Calculations on Cl substituting for O (3-fold site) in MgPbSn2O6 [R3] (1 in 18) with r2SCAN+rVV10 (remark: doubtful: it includes the strain energy of another functional's geometry) yield a substitution energy of 3.51 eV. Calculations on beta-nickel monoaluminide with r2SCAN meta-GGA yield a density of states within about 0.4 eV of the Fermi level of 0.413 states/eV per atom.